First-principles data

HfAuIn (P-6m2) | r²SCAN (remark: doubtful) | average DOS within approximately ±0.4 eV of the Fermi level 0.441 states/eV per atom
Ba2O6YZr (C2/m, no. 12), S atom occupying an O lattice site (5-fold site), substituted fraction x = 1/18 | r²SCAN | average DOS within approximately ±0.4 eV of the Fermi level 0.838 states/eV per atom
BiO2Y2 (I4/mmm, no. 139), In atom occupying a Bi lattice site, 20% In substitution | r²SCAN | average DOS within approximately ±0.4 eV of the Fermi level 0.218 states/eV per atom
C2HfTi3 (P-3m1, no. 164), neutral Ti on the Hf site, supercell of 36 atoms | HSE12s | average DOS within approximately ±0.4 eV of the Fermi level 0.579 states/eV per atom